According to ωB97M-V//ωB97X-D3(BJ), the gas-phase dissociative ionization e⁻ + Pd(allyl)H → PdH⁺ + allyl + 2 e⁻ (remark: not checked against measurements) has a thermochemical onset at 0 K of 10.54 eV.

According to ωB97M-V//ωB97X-D3(BJ), the gas-phase dissociative electron attachment e⁻ + TaF4(SMe) → TaF4 + SMe⁻ (remark: not checked against measurements) has a thermochemical onset at 0 K of 1.41 eV.

According to PBE0-D3(BJ)//ωB97X-D3(BJ), the gas-phase dissociative ionization e⁻ + ZrCl4(py) → ZrCl3(py) + Cl⁺ + 2 e⁻ (py: pyridine) (remark: not checked against measurements) has a thermochemical onset at 0 K of 17.52 eV.

At the ωB97M-V//ωB97X-D3(BJ) level, the gas-phase dissociative ionization e⁻ + HfCpF → HfF⁺ + Cp + 2 e⁻ (remark: not checked against measurements; spin-contaminated) shows a thermochemical onset at 0 K of 11.41 eV.